Simulation summary

## W2CrS4Se2 (P3m1)
TASK results
hole effective mass (harmonic mean over directions): 1.053 m_0